Computed values

* Sc2YS3 (11-20) surface (space group P-3m1), 5.6 Å thick film: HSE06 (remark: doubtful: it includes the strain energy of another functional's geometry) surface energy 1.0 J/m²
* Fe2Ru2V3 (0001) surface (space group R-3m), 5.9 Å thick film: r2SCAN (remark: doubtful) mean nearest-neighbor separation 2.455 Å, extent of the slab's atomic coordinates along the surface normal 4.778 Å, shortest nearest-neighbor distance 2.389 Å
* AlB2-type yttrium disilicide, Bi-for-Si substitution, 1 in every 16 substituted: r2SCAN DOS near E_F (about ±0.4 eV) 0.473 states/eV per atom
* Zn6Hg2S6TeSe (space group Pm): SCAN+rVV10 (remark: doubtful: it includes the strain energy of another functional's geometry) enthalpy of mixing ΔH_mix from the R3m end members HgZn3S3Te and HgZn3S3Se 0.095 meV/atom
* Mn5Ir (space group P-62m), (10-10) surface, 15.1 Å film: PBEsol vacuum work function 4.4 eV
* AlInAsSb (11-20) surface (space group P3m1), 6.5 Å thick film: PBEsol computed E_gap 0.6 eV
* Au8Rh (100) surface (space group I4/mmm), 8.6 Å thick film: HSE06 (remark: doubtful) DOS near E_F (about ±0.2 eV) 0.256 states/eV per atom
* PtTeSe4 (space group P-1), 2D form, N = 2 layers: HSEsol VBM depth below vacuum 5.5 eV
* CsCl-type CoTi, Cr-for-Ti substitution, 1 in every 16 substituted: MACE-MPA-0 (machine-learned potential) energy of substitution 1.2 eV
* Zn4Cu2Mg (space group I4/mmm), Mn-for-Mg substitution, 1 in every 4 substituted: PBEsol energy of substitution 0.8 eV
* Sr2Au3CuGa4 (space group C222), neutral N interstitial, 30-atom cell, from the pure elements: AM05 (remark: doubtful: it includes the strain energy of another functional's geometry) formation energy 0.2 eV
* PtPdAgAl (space group P4mm), Cd substituting for Al, 1 in 8: optB88-vdW DOS near E_F (about ±0.4 eV) 0.270 states/eV per atom
* Be2Y2SiO7 (space group P-421m): HSE06 computed E_gap 7.0 eV
* Zn3Rh4Sb (100) surface (space group I4/mmm), 6.5 Å thick film: PBEsol DOS near E_F (about ±0.2 eV) 0.601 states/eV per atom
* AgCuZn2 (space group I-4m2), (100) surface, 3.7 Å film: r2SCAN vacuum work function 4.2 eV
* TaW3Se5Te3 (space group Pm), neutral Ta-on-W antisite (next to 3 Se and 3 Te), 24-atom cell: rVV10 DOS near E_F (about ±0.4 eV) 0.415 states/eV per atom
* Ga8N5P3 (space group P3m1), C-for-N substitution (site 1 of 5), 1 in every 15 substituted: HSE06 computed HOMO-LUMO energy gap ΔE_HL 0.000 eV
* PtSTe (space group C2/m), neutral S-on-Pt antisite, supercell size: 36 atoms: HSE12 DOS near E_F (about ±0.4 eV) 0.135 states/eV per atom
* LaPt3B (space group P4mm), Au substituting for Pt (9-fold site), 8.33% Au: r²SCAN+SOC DOS near E_F (about ±0.4 eV) 0.312 states/eV per atom
* Cd3Zn4S7 (space group Cm), neutral S interstitial, 28-atom cell, from the pure elements: HSE06 (remark: doubtful: it includes the strain energy of another functional's geometry) formation energy 1.8 eV
* AlGa2In5N8 (space group P3m1), Hg-for-In substitution (site 1 of 5), 1 in every 20 substituted: r2SCAN computed largest E_g near the Fermi energy 0.345 eV, computed HOMO-LUMO energy gap ΔE_HL 0.000 eV
* IrIn3 (space group P42/mnm), Al substituting for In (8-fold site), 1 in 24: HSE06 DOS near E_F (about ±0.4 eV) 0.199 states/eV per atom
* MgGa (space group Cmcm), (110) surface, 11.0 Å film: HSE06 (remark: doubtful: it includes the strain energy of another functional's geometry) surface energy 0.7 J/m²
* Pt4Rh4Ru (100) surface (space group I4/mmm), 4.1 Å thick film: HSE06 computed E_gap 0.0 eV